Computed values

- MgNiGe2 (space group Pbam): r²SCAN net moment 0.0 μB per atom
- LuYAg2 (space group No. 225): r²SCAN net moment 0.0 μB per atom
- CsBSe2 (space group No. 15): r²SCAN+rVV10 net moment 0.0 μB per atom
- NaNbI2Cl6 (space group P-1): optB86b-vdW net moment 0.0 μB per atom